{"formula": "CsCl-type IrAl", "case": "under 8 GPa", "xc": "PET-MAD-S 1.6 (machine-learned potential)", "volume per atom [A^3/atom]": 13.0}
{"formula": "GeSi2", "sg": "I-4m2", "xc": "PET-MAD-S 1.6 (machine-learned potential)", "volume per atom [A^3/atom]": 21.0}